According to HISS, near-interface H interstitial in the o-HfO2(100)/a-SiO2 stack (distance to interface 1 = 1.9 Å, in a-SiO2, CN(O) = 1 at q = +1, CN(Si) = 1 at q = -1) (remark: one site in one model; a metastable level in HSE06; the H stays a proton, with its electrons on the stack's own atoms; its depth differs with its charge; the same calculation in HSE06 missed its lab check) has a CTL (0/-1) relative to the o-HfO2 VBM of 3.19 eV.
According to r²SCAN, near-interface H interstitial in the o-HfO2(100)/a-Al2O3 stack (distance to interface 1 = 3.5 Å, in a-Al2O3, CN(O) = 1 at q = +1, CN(Al) = 2 at q = -1) (remark: one site in one model; a metastable level in HSE06; its depth differs with its charge; the same calculation in HSE06 missed its lab check) has a CTL (+1/0) relative to the o-HfO2 VBM of 4.76 eV.